| crystal | symmetry | theory | remark | mean local plus induced spin moment per Zr atom [Bohr magnetons] |
|---|---|---|---|---|
| Sc3Zr2Zn | P4/mmm, tetragonal | r2SCAN meta-GGA | With all its spins parallel, the crystal lies 5.1 meV per spin above this order in r2SCAN, which is far less than in the model. So its spins don't follow the model, and none of these values can be relied on | 0.52 |